* gaseous Ru(CO)(NH3), name: ammine(carbonyl)ruthenium: binary-encounter-Bethe (BEB) theory on G0W0 levels//ωB97X-D3(BJ) (remark: not checked against measurements) maximum total EI cross section 15.6 Å², peak position of the electron-impact ionization cross section 72 eV
* unterminated a-Al$_2$O$_3$ slab, etch step *OH + *OH → *O + H2O(g) (H2O forming from OH and a neighbouring OH; once the site has reacted with 2 HF), at a site with one O that starts bonded to H at 0.97, Al at 1.86 and Al at 1.87 Å, whose 0.97 Å bond breaks, 1.11 nm² cell: r2SCAN+rVV10 (remark: one patch of a glass that a learned potential made; charges from the smooth valence density) Bader charge on the reacting H in the TS 0.69 e
* hexagonal niobium diboride (NbB$_2$) in P6/mmm, No. 191, vacancy-assisted aluminum migration, substitutional on the Nb site, paired with V_Nb: optB86b-vdW on r2SCAN geometries (remark: the same calculation in r2SCAN missed its lab check) activation energy of diffusion at a fixed vacancy concentration 5.06 eV
* amorphous SiO2 of low density, reaction Si-O + HCl → Si-Cl + H-O of one molecule with one Si-O bond, at one 1.63 Å bond picked as typical, with the attacked Si bonded to 4 O, and the leaving O to 2 Si at an angle of 127° to the bond: rev-vdW-DF2 on r2SCAN+rVV10 geometries (remark: not checked against measurements; the glass is a bond-switching model) pre-reactive complex energy relative to the separated reactants (free molecule and empty glass) -0.38 eV
* gas-phase dissociative electron attachment e⁻ + AsMe2(OtBu) → AsMe2⁻ + OtBu: r2SCAN-D4//ωB97X-D3(BJ) (remark: not checked against measurements) thermochemical threshold E$_{th}$(0 K) 2.35 eV
* tetragonal iridium(IV) oxide (IrO$_2$) in P4$_2$/mnm, No. 136, lithium hopping between interstitial positions: RPBE on r2SCAN geometries (remark: not checked against measurements) migration energy along [001] 0.20 eV, E$_m$ (3D) 1.91 eV, transition-state solution energy of Li, highest saddle, vs. elemental bulk Li -0.93 eV
* amorphous ternary oxide containing indium and zinc in a mole ratio of 2 to 1, O atom (of a hydroxyl; neighbours In at 2.21 Å (which has 5 O), In at 2.25 Å (6 O), In at 2.45 Å (6 O); H at 0.975 Å; 0.98 Å from the defect) at interstitial H (charge +1; as a hydroxyl; nearest metals In at 2.6 Å, In at 2.6 Å, In at 2.6 Å, In at 2.7 Å and Zn at 2.8 Å): r2SCAN with a full core hole (remark: such values missed their lab check; a learned potential made the glass; includes a lasting rearrangement of the glass) change in oxygen K-edge X-ray absorption onset energy from that of the same atom without the defect 2.00 eV, shift in the center of gravity of the O K-edge absorption relative to the same atom without the defect 0.69 eV
* 4H-carborundum, defect pair of a native carbon interstitial and chlorine at the carbon position (C$_{i}$–Cl$_{C}$), at the h site of C, total magnetic moment 0 μ_B for q = +1 and 1 μ_B for q = 0, metastable configuration for q = +1: r2SCAN + one-dimensional multiphonon theory with HSE06 coupling (remark: it has rearranged away from the named sites; from an extrapolated curve; such values missed their lab check badly, and real capture can be far faster) direct multiphonon electron capture cross-section at 300 K, charge state +1 6.9e-14 cm²
* bixbyite In2O3 in Ia-3, Pt on In's site, S6-symmetric In site, charge +2, 1 unpaired electron, no free-carrier scattering, 1e20 defects/cm³: HSE06 (partly with r2SCAN force constants) + T-matrix and Boltzmann transport (remark: the same calculation in r2SCAN missed its lab check on dopants that give free carriers; the defect's scattering is probably a little low; leaves out scattering by the defect's spin or reorientation) mean phonon relaxation rate due to defect scattering at 0.5 THz 0.032 ns⁻¹, mean phonon relaxation rate due to defect scattering at 1 THz 0.46 ns⁻¹, mean phonon relaxation rate due to defect scattering at 1.5 THz 2.3 ns⁻¹, mean phonon relaxation rate due to defect scattering at 2 THz 8.4 ns⁻¹, mean phonon relaxation rate due to defect scattering at 3 THz 38 ns⁻¹, mean phonon relaxation rate due to defect scattering at 4 THz 61 ns⁻¹
* Si(100)-(2×1), with one Cl on each dimer atom, Al atom (in C6H18AlN3; bonded to 3 N, and to Cl of the surface) of reacted Al(NMe2)3 (turned into C6H18AlClN3 (with Cl from the slab, on Si)), coverage 0.85 per nm²: r2SCAN on r2SCAN+rVV10 geometries (remark: other products may be lower) Bader atomic charge q(Al) in the electronic ground state 2.40 e, atoms-in-molecules (AIM) charge on Al with the core vacancy present and its charge counted 2.67 e, number of electrons gained by the adsorbate on core-hole formation from Bader analysis, which overestimates the charge transfer 0.30
* PF2 adsorbed on Mo/Si-terminated tetragonal MoSi2(110): rev-vdW-DF2 (remark: this method missed its lab check; some starts fell apart, so it may be short-lived) reaction energy to form it from the gases HF, PH$_3$ and H$_2$ -1.85 eV
* cubic magnesium monoxide (MgO) in Fm$\bar{3}$m, No. 225, defect pair of nitrogen at the oxygen position and gallium at the magnesium position (N$_{O}$–Ga$_{Mg}$), minimum-energy configuration at every charge state: HSE06 (remark: not checked against measurements) change in defect formation energy at -1.5% volumetric strain under hydrostatic deformation, charge state 0 29 meV, change in defect formation energy at +1.5% volumetric strain under hydrostatic deformation, charge state 0 -27 meV, change in defect formation energy at -2% biaxial strain in the (001) plane, most favorable orientation, charge state 0 32 meV, change in defect formation energy at +2% biaxial strain in the (001) plane, most favorable orientation, charge state 0 -95 meV, change in defect formation energy at -1% strain under uniaxial stress along [110] for charge state 0, most favorable orientation 8 meV, change in defect formation energy at +1% strain under uniaxial stress along [110] for charge state 0, most favorable orientation -22 meV
* a-InGaZnO$_4$ model prepared by cooling at 270 K/ps, O atom (bonded to 2 In, 1 Ga and 1 Zn; 3.98 Å from the defect) at interstitial H (charge +1; as a hydroxyl; nearest metals Zn at 2.3 Å, Zn at 2.6 Å, In at 2.7 Å, Ga at 2.7 Å and Zn at 2.7 Å): r2SCAN (remark: not checked against measurements; a learned potential made the glass; without the cell's charged background, about 0.2 eV higher per unit of positive charge; with the core hole its sign may differ) initial-state O 1s binding energy relative to the average for oxygen in the defect-free film -0.11 eV, initial-state chemical shift of the O 1s XPS binding energy from the same atom's defect-free value 0.01 eV
* amorphous mixed oxide of indium, gallium and zinc in the atomic proportions 10:1:1, O atom (of those within 4 Å) whose 1s level changes most at an O vacancy holding one H (charge -1; with two electrons trapped on metals): HSE06 ΔSCF on r2SCAN geometries (remark: not checked against measurements; a learned potential made the glass; without the cell's charged background, about 0.2 eV higher per unit of positive charge; most sites may ionize in a larger cell; some sites aren't minima in HSE06; some sites include a lasting rearrangement of the glass; most sites are probably less stable than at charge +1) ΔE$_B$(O 1s) averaged over the 3 sites with a first coordination shell of 3 In and 1 Zn, measured from the mean O value in the film without defects -0.14 eV, average O 1s binding energy shift of the 3 O atoms coordinated by 4 In, with respect to the O average in the defect-free film -0.28 eV
* F on Se's site in free-standing monolayer WSe2 (2H) under 2% biaxial compression: HSE06 (remark: not checked against measurements) formation energy of the neutral defect relative to gas-phase F$_2$ and solid Se -0.31 eV
* gaseous Ru(CO)3(NCMe), name: (acetonitrile)tricarbonylruthenium: G0W0@ωB97X-D3(BJ)//ωB97X-D3(BJ) (remark: not checked against measurements) vertical ionization energy from occupied level 1 (counted from the HOMO, degenerate levels as one) 7.2 eV, vertical ionization energy from occupied level 2 (counted from the HOMO, degenerate levels as one) 7.4 eV, vertical ionization energy from occupied level 3 (counted from the HOMO, degenerate levels as one) 8.0 eV, vertical ionization energy from occupied level 4 (counted from the HOMO, degenerate levels as one) 8.9 eV, vertical ionization energy from occupied level 5 (counted from the HOMO, degenerate levels as one) 13.5 eV, vertical ionization energy from occupied level 6 (counted from the HOMO, degenerate levels as one) 13.8 eV
* zircon-type hafnium(IV) silicate, cobalt at the hafnium position (Co$_{Hf}$), charge 0, spin 5/2, about Cs symmetry, nucleus: O with 1 Si at 1.66 Å and 1 Hf at 2.15 Å, 2.78 Å from the atom with the most spin: r2SCAN on HSE06 geometries (remark: in a test radical the isotropic part was over 25% off the all-electron value) ¹⁷O hyperfine coupling (A$_{xx}$ + A$_{yy}$ + A$_{zz}$)/3 -14.8 MHz, A$_{dip}$(¹⁷O) (A∥ = A$_{iso}$ + 2A_dip) -18.4 MHz
* H$_2$O* → OH* + H* on Mo(321) precovered with 1.2 C$_6$H$_6$/nm², surface cell area 1.67 nm²: rev-vdW-DF2 (remark: this method missed its lab check on clean surfaces' barriers; the clean surface's cell may differ in width) change in transition-state energy from the clean surface, with both energies relative to the gas 0.04 eV
* fluorinated rutile SnO2(110), with 4.7 terminal F and 4.7 bridging F per nm², recoil ejection of O from the surface, kick along the outward normal to the O atom, which has 3 O-Sn bonds to the surface and lies 2.02 Å below the highest atom, 1.29 nm² cell at 0 K: r2SCAN molecular dynamics (remark: not checked against measurements) threshold recoil energy E$_{th}$ 8.79 eV, recoil threshold in units of the frozen-atom removal energy 1.22
* NH$_2$/NH-terminated β-Si$_3$N$_4$(0001) (6.0 and 6.0 nm⁻², respectively), reaction N-SiHCl2* + H → N-SiCl2* + H2 (hydrogen abstraction by a radical; following N-H* + SiHCl3 → N-SiHCl2* + HCl; the grafted Si is bonded to one NH of the surface), 1.50 nm² supercell: HSE06-D3(BJ)//r2SCAN+rVV10 (remark: not checked against measurements; no saddle was found) overall energy barrier including desorption (largest rise from any state to a subsequent one) 0.07 eV
* 6L WS$_2$ (AbA BcB AbA BcB CaC AbA), site order: bottom to top, uppercase = anion: HSE06 on r2SCAN+rVV10 geometries (remark: not checked against measurements) calculated band gap E$_g$ 1.6 eV
* neutral loss of NH2 on electron ionization of gaseous Mn(NH2)(CO)3 (products: Mn(CO)3⁺ + NH2 + 2 e⁻): r2SCAN-D4//ωB97X-D3(BJ) (remark: not checked against measurements) thermochemical threshold E$_{th}$(0 K) 10.73 eV
* HfZrO4 in Pc, Ta on Hf's site next to interstitial H, polar orthorhombic phase, Hf and Zr in alternate (001) planes, charge 0: r2SCAN average partial charge from Bader analysis of 3 oxygen atoms 1.9 Å away from the defect center -1.29 e, QTAIM charge of a single O atom 2.0 Å away from the defect centre -1.31 e, QTAIM charge of a single Zr atom 2.6 Å away from the defect centre 2.64 e, QTAIM charge of a single O atom 2.8 Å away from the defect centre -1.32 e, average partial charge from Bader analysis of 3 oxygen atoms 2.9 Å away from the defect center -1.31 e, QTAIM charge of a single Zr atom 2.9 Å away from the defect centre 2.67 e
* magnesium-doped Si$_3$Ge (P-4m2) containing 7.5×10²⁰ cm⁻³ of substitutional Mg_Si (2.08% of that sublattice), long-range-ordered alloy, q = 0 dopant with periodic images, nearest neighbors 2 Si and 2 Ge, r2SCAN lattice of the undoped host, site point group mm2, no SOC: LAK on r2SCAN geometries (remark: not checked against measurements; its carriers are neither clearly free nor bound) net magnetic moment per dopant 1.59 μ_B, Mg local moment 0.05 μ_B, magnetic moment on the atoms neighboring Mg 0.39 μ_B
* the gas-phase oxidative addition Pt(CH3)2(CO) + HI → PtH(CH3)2I(CO): ωB97M-V on a saddle from the learned potential OrbMol-v2 (remark: not checked against measurements; DFT didn't confirm this saddle) TS electronic energy relative to the isolated reactants (singlet surface, step 2 of 2) -59.2 kJ/mol
* anatase titanium(IV) oxide, yttrium at the titanium position (Y$_{Ti}$), net spin moment: 1 μB for charge 0, 0 μB for charge -1: DD-r2SCAN (remark: the same atoms are lower as another defect; from an extrapolated curve; such barriers missed their lab check, and real ones can be far lower) Marcus barrier height for electron trapping at the defect with charge 0 0.29 eV
* Rh(CO)/RhAl(110) adsorption system (Al/Rh-terminated, 4.9 AlCl/nm² preadsorbed), surface cell area 1.01 nm²: RPBE//rev-vdW-DF2 (remark: the same calculation in rev-vdW-DF2 missed its lab check on clean surfaces) formation energy taking Rh(s), CH$_4$(g), H$_2$O(g) and H$_2$(g) as the reference states 0.18 eV, coverage-induced change in adsorption energy from the clean surface (positive if weaker) -1.62 eV
* Ge(100)-(2×1):H (one H on each dimer atom) with 3.1 H per nm² replaced by Br, removal of one surface atom as GeBr2(g), 1.28 nm² surface cell: RPBE//r2SCAN+rVV10 (remark: not checked against measurements; an upper bound) ΔE$_{rem}$ (minimum over sites found, any ligands supplied by the surface) 2.49 eV
* cubic scandium sesquioxide, niobium at the scandium position (Nb$_{Sc}$), substitutional site 8a, coordination number 6 with O ligands, mean bond length at the site 2.12 Å: HSE06 free-to-bound emission linewidth at 300 K (hole capture in charge state +1) 0.72 eV
* amorphous ternary oxide containing gallium and zinc in a mole ratio of 1 to 1, Ga atom (with a share of the trapped electrons; neighbours O at 1.86, 1.87 and 1.89 Å; nearest metal Ga at 2.58 Å; 2.88 Å from the defect) at interstitial H (charge -1; as a hydroxyl; nearest metals Zn at 2.6 Å, Ga at 2.6 Å, Zn at 2.7 Å, Zn at 2.8 Å and Ga at 2.9 Å): LAK ΔSCF on r2SCAN geometries (remark: not checked against measurements; a learned potential made the glass; metals trap two of the electrons; without the cell's charged background, about 0.2 eV higher per unit of positive charge) Ga 2p core-level binding energy shift relative to the Ga average in the defect-free film -0.49 eV
* TaSi2 in P6222, free-standing 0.87 nm diameter [0001] nanowire, 27 atoms per repeat, as Ta9Si18: RPBE on rescaled r2SCAN geometries (remark: partly reconstructed from the ideal cut) electronic density of states at the Fermi energy, N(E$_F$) 0.484 states/(eV atom)
* zircon (ZrSiO$_4$), palladium at the zirconium position (Pd$_{Zr}$): r2SCAN (remark: this charge state isn't settled) Pd–O nearest-neighbour bond length for charge +2 1.93 Å, Pd off-site displacement, q = +2 0.45 Å, Pd–O nearest-neighbour bond length for charge +1 1.97 Å, Pd off-site displacement, q = +1 0.44 Å